Computed values

| Formula | Symmetry | Case | Functional | Theoretical Eg [eV] | observed |
|---|---|---|---|---|---|
| YZn₄Ag | No. 216 | lattice parameters set to YPd₄Ag values | DFT-HSE06 | 0.0 | - |
| BaZnO₂ | No. 166 | 1 GPa | DFT (LDA) | 2.3 | - |
| ordered Ga₀.₆Al₀.₄Sb | No. 5 | - | DFT-HSE06 | 1.3 | Ga0.6Al0.4Sb (alloy, F-43m): band gap = 1.16 eV (300 K, cast ingot, p-type 8.6e17 to 2.8e18 cm-3, optical) |
| Mg₂CdZnSe₄ | No. 115 | (110)-plane biaxial strain: -2% | r2SCANh | 2.8 | - |
| SrLa₂TiO₆ | No. 12 | - | r2SCAN+D3(BJ)-ATM | 3.4 | - |
| chalcopyrite CuBSe2 | I-42d | +1.5% biaxial strain in the (001) plane, other dimensions held | HSE12 | 2.7 | - |
| CdCuOS | No. 129 | (100)-plane biaxial strain: -0.75% | DFT (LDA) | 0.0 | - |
| CdGe₂I₆ | No. 12 | - | rVV10 | 1.8 | - |
| ZrAuIn | No. 216 | lattice parameters set to TiAuIn values | evGW@r2SCAN | 0.7 | - |
| Sn2Mo2SSe7 | P3m1 | - | DFT-HSE06 | 0.0 | - |
| Mg4N2BrI | R-3m | - | B3LYP+SOC | 1.2 | - |
| K₂AgIrCl₆ | No. 164 | - | rSCAN | 2.3 | - |
| MgCdO2 | I-42d | - | DFT-HSE06 | 2.7 | - |
| In₂GaAlP₄ | No. 8 | - | M06 | 2.2 | Al0.25Ga0.25In0.5P (alloy, F-43m): band gap = 2.25 eV (disordered alloy, at direct-indirect crossover composition) |
| YGa₄ScN₆ | No. 156 | - | DD-PBE0 | 3.1 | - |
| TiZn₂Si | No. 12 | - | HSE12+SOC | 0.0 | - |